Calculated properties

orthorhombic AlNb<sub>8</sub> (Fmmm, orthorhombic), neutral Nb vacancy defect (next to 1 Al and 13 Nb), 36 atoms per supercell by SG4 → N(E) within ~0.4 eV of E<sub>F</sub> 1.102 states/eV per atom
YPd2Al (P63/mmc), Cd substituting for Al, 1 in 8 by SOGGA → N(E) within ~0.4 eV of E<sub>F</sub> 0.537 states/eV per atom
V4C2PS (P-6m2), neutral S-on-C antisite, 32-atom cell by r²SCAN → N(E) within ~0.4 eV of E<sub>F</sub> 0.620 states/eV per atom
MgHf3Pd4 (P4/mmm) by BEEF-vdW → N(E) within ~0.4 eV of E<sub>F</sub> 0.852 states/eV per atom
Nb48Te15Br (Pm-3) by r²SCAN+SOC → N(E) within ~0.4 eV of E<sub>F</sub> 0.520 states/eV per atom
BaAl2Sn2 (P4/nmm), neutral Al-on-Sn antisite (4-fold site), 30-atom cell by HSE06 → N(E) within ~0.4 eV of E<sub>F</sub> 0.306 states/eV per atom
monoclinic Cu<sub>4</sub>Ir<sub>3</sub>Pt (C2/m, monoclinic) by mBEEF → N(E) within ~0.4 eV of E<sub>F</sub> 1.095 states/eV per atom
6H-BaFeO3 (P63/mmc), K substituting for Ba (site 2 of 2), 1 in 6 by r²SCAN → N(E) within ~0.4 eV of E<sub>F</sub> 0.172 states/eV per atom, spin polarization around the Fermi energy -89.86 %, total magnetic moment per cell 21 μ_B, largest local spin magnetic moment μ<sub>spin</sub> 3.787 μ_B
rhombohedral Hf<sub>2</sub>PtV<sub>3</sub> (R-3m, rhombohedral) by optB88-vdW → N(E) within ~0.4 eV of E<sub>F</sub> 0.928 states/eV per atom
MgAu8Ga2 (P-1), neutral Ga vacancy, 33-atom cell by MS1 → N(E) within ~0.4 eV of E<sub>F</sub> 0.253 states/eV per atom
tetragonal Si<sub>2</sub>TaZr<sub>2</sub> (P4/mbm, tetragonal), substitutional Bi impurity at the Si site, doped with 12.5% bismuth by r²SCAN (remark: doubtful: the average over energy may be far from the value at the Fermi level itself, and can even change the other way) → N(E) within ~0.4 eV of E<sub>F</sub> 0.395 states/eV per atom
TiIr2Al8 (Immm), Pb substituting for Al (next to 7 Al, 3 Ir and 1 Ti), 2.5% Pb by r²SCAN (remark: doubtful: the average over energy may be far from the value at the Fermi level itself, and can even change the other way) → N(E) within ~0.4 eV of E<sub>F</sub> 0.300 states/eV per atom
tetragonal PtV<sub>7</sub> (I4/mmm, tetragonal), substitutional W impurity at the vanadium site (next to 4 Pt and 10 V), 1/28 substitution by HSE06 → N(E) within ~0.4 eV of E<sub>F</sub> 0.559 states/eV per atom
Ca4AuAg2 (R-3m), neutral Ca vacancy (5-fold site), 28-atom cell by r²SCAN+SOC → N(E) within ~0.4 eV of E<sub>F</sub> 0.627 states/eV per atom
trigonal Au<sub>3</sub>BiIn<sub>4</sub>Sn (P3m1, trigonal), substitutional Cd impurity at the In site (site 2 of 4), 1/16 substitution by HISS → N(E) within ~0.4 eV of E<sub>F</sub> 0.299 states/eV per atom
ordered ReO3-type F<sub>6</sub>FeZr, substitutional Bi impurity at the Zr site, 1/4 substitution by HSE06 → N(E) within ~0.4 eV of E<sub>F</sub> 0.155 states/eV per atom, spin polarization around the Fermi energy -100 %, total magnetic moment per cell 17 μ_B, largest local spin magnetic moment μ<sub>spin</sub> 3.878 μ_B